Computed values

Compound & Space group & Case & Method & Result \\
\hline
InSbSe$_2$ & R$\bar{3}$m, No. 166 & - & LAK & volume 30 Å³ per atom \\
Al$_2$CaSrSi$_2$O$_8$F$_2$ & C2, No. 5 & -1.5% biaxial strain in the (010) plane & r²SCAN & unit cell dimension a 6.412 Å; unit cell dimension b 8.661 Å; c 6.861 Å; D$_{calc}$ 3.868 g cm⁻³; average nearest-neighbor distance ⟨d$_{NN}$⟩ 1.768 Å; minimum first-shell distance around Sr 2.391 Å \\
GaHg$_2$AgSe$_3$S & Cm, No. 8 & - & GW (G0W0 from r2SCAN) & calculated lowest direct bandgap 0.533 eV \\
SnAlMn & Pnma, No. 62 & - & GGA-PBEsol & elastic Debye temperature θ$_D$ 447.5 K \\